interstitial O near the interface of SiO2 on the polar faces of 4H-SiC, 4.9 Å into the 4H-SiC from interface 2, the C face, (000-1), of 4H-SiC against SiO2, bonded to 1 C + 2 Si at charge +2, bonded to 3 Si at charge -2; HISS (remark: one site in one model; shallow levels aren't counted); stable charge with the Fermi level at the VBM of 4H-SiC 1 e; stable charge with the Fermi level at the CBM of 4H-SiC -2 e